Simulation summary

| Compound | Space group | System | Theory | Cutoff frequency for 50% of the phonon heat transport in 100 nm grains [cm-1] | Cutoff frequency for 90% of the phonon heat transport in 100 nm grains [cm-1] |
|---|---|---|---|---|---|
| samarium oxyfluoride | Pnma | calculated at 300 K | DFT-r2SCAN | 81 | 313 |
| Cu2WSe4 | I-42m | at 600 K | r2SCAN+rVV10 | 44 | 90 |
| BaCaCdSb2 | Cmc21 | calculated at 300 K | r2SCAN+rVV10 | 45 | 108 |
| GdMn2O5 | Pbam | calculated at 300 K | r2SCAN+U | 85 | 278 |
| Zr2Ni2GaBi | I-42d | calculated at 300 K | DFT-r2SCAN | 74 | 157 |
| Ba3Fe2RhO9 | P63mc | at 600 K | r2SCAN+U | 58 | 229 |
| lanthanum phosphate | Cmcm | calculated at 600 K | DFT-r2SCAN | 76 | 282 |
| ZnTi(BO3)2 | P21/c | calculated at 300 K | DFT-r2SCAN | 111 | 357 |
| ZnNiP2O7 | P-1 | calculated at 600 K | r2SCAN+U | 76 | 375 |
| Sr2Zn2As3 | C2/m | calculated at 300 K | DFT-r2SCAN | 54 | 119 |
| La2YScSe6 | P21/c | at 600 K | r2SCAN+rVV10 | 48 | 173 |
| Ba3LaScS6 | R-3c | calculated at 300 K | r2SCAN+rVV10 | 48 | 165 |
| CoGaTeO6 | P42nm | calculated at 300 K | r2SCAN+U | 133 | 267 |
| RuAsP | P2/m | at 300 K | DFT-r2SCAN | 139 | 252 |
| NaAlMo2O8 | C2/c | at 300 K | DFT-r2SCAN | 79 | 346 |
| Bi2MgPtO6 | P21/c | calculated at 300 K | DFT-r2SCAN | 52 | 214 |